Computed values

DFT-LDA predicts that a Cd-for-Sn substitution (Cd_Sn) in SnZnCa (space group F-43m) (1 out of 8) has an energy of substitution of 1.15 eV.
r²SCAN predicts that a Pd-for-Pt substitution (Pd_Pt) (site 1 of 7) in Al5Pt11 (space group P2/m) (1 out of 22) has a cell parameter a of 5.466 Å, a unit-cell edge length b of 3.915 Å, a cell length c of 10.94 Å, an average distance from the impurity site to the 12 nearest atoms of 2.751 Å and an atomic volume change ΔΩ/Ω_0 of -0.085 %.